Simulation summary

Task: estimate the HSE06 result for CuZn11Ca2Ge4 (space group I4/mmm).
Answer: theoretical electronic band gap 0.00 eV

Q: What does r²SCAN give for the (11-20) surface of PdAs2O6 (space group P-31m) (9.8 Å film)?
A: The theoretical electronic band gap is 0.44 eV.

Q: What does BLYP+D3 give for BaSeAsPO8 (space group Cm)?
A: The theoretical electronic band gap is 2.02 eV.

Task: estimate the r²SCAN result for AgFeSc2 (space group P4/mmm).
Answer: theoretical electronic band gap 0.00 eV

Task: estimate the r²SCAN result for the (11-20) surface of AgCu3Al2 (space group P3m1) (8.2 Å film).
Answer: theoretical electronic band gap 0.00 eV

Task: estimate the HSE06 result for Cu3GeO4 (space group Pmn21) (remark: doubtful).
Answer: theoretical electronic band gap 0.47 eV

Q: What does GW (G₀W₀@r2SCAN) give for a sheet of ordered Sn0.625Ge0.375O (space group Pmm2) (number of layers: 1)?
A: The theoretical electronic band gap is 2.47 eV.

Q: What does HSE06 give for the (010) surface of PdAu2Sn2Sb2 (space group C2/m) (10.6 Å film)?
A: The theoretical electronic band gap is 0.00 eV.

Task: estimate the PBEsol result for Zr2Hf2C3 (001) (space group P-1) (16.8 Å slab).
Answer: theoretical electronic band gap 0.00 eV

Task: estimate the PBEsol result for Al4Ni3Ru (110) (space group P4/mmm) (4.2 Å slab).
Answer: theoretical electronic band gap 0.00 eV

Q: What does GAM give for a (100) film of AlZn2Cu5 (~7 Å thick ({110} of the parent tetragonal lattice), outermost Al replaced by Sn)?
A: The theoretical electronic band gap is 0.00 eV.

Task: estimate the HSE06 result for PtCa2O4 (100) (space group Pbam) (14.3 Å slab).
Answer: theoretical electronic band gap 1.61 eV

Q: What does HSE06 give for Y2HfZrZn12 (space group P-6m2)?
A: The theoretical electronic band gap is 0.00 eV.

Q: What does HSE06 give for a (001) film of Sn2Cu (with a thickness of about 12 Å)?
A: The theoretical electronic band gap is 0.00 eV.

Q: What does MGGAC give for BiSnInMg (110) (space group P4mm) (7.3 Å slab)?
A: The theoretical electronic band gap is 0.00 eV.

Task: estimate the HISS result for MoZrO4 (100) (space group Cmmm) (10.0 Å slab).
Answer: theoretical electronic band gap 0.00 eV